Computed values

zinc-blende BN, substitutional Zn on the B site, charge +1, spin 1, about C3v symmetry, nucleus: N with 3 B at 1.52 to 1.54 Å and 1 Zn at 1.83 Å, with the most spin, mean of 3 alike
functional: DD-PBE0 on HSE06 geometries
a_iso(¹⁴N): 5.60 MHz
axial part b of the ¹⁴N hyperfine interaction (A∥ = a_iso + 2b): 8.06 MHz
e²Qq/h (¹⁴N): 1.06 MHz
net spin within the atom's Voronoi cell: 0.294 electrons